First-principles data

At the DFT (r2SCAN) level, Rb3NaW2O8 (P-3m1) shows a volume of 18 Å³/atom.

According to DFT (r2SCAN), rhombohedral B4 Ga3 Nd1 O12 (R32) (for T = 600 K) has a cubic forces at classical thermal displacements percent of harmonic of 18, a four phonon percent of heat carrying phonons scattering of 26 and a tunnelling percent of conductivity of 30.